DFT results

We ran r2SCAN+rVV10 on the potassium tantalum sulfide K₃TaS₄ (Pnma) and found that its computed energy gap is 3.09 eV.
We ran HSE06 on the barium tin sulfide BaSnS₃ (Pnma) and found that its computed energy gap is 1.68 eV.
When SnGeSe₂ (Pmc2₁) is calculated with HSE06, the computed energy gap is 1.07 eV.
We ran r2SCAN+U on α-MnB₂O₄ and found that its computed energy gap is 4.91 eV.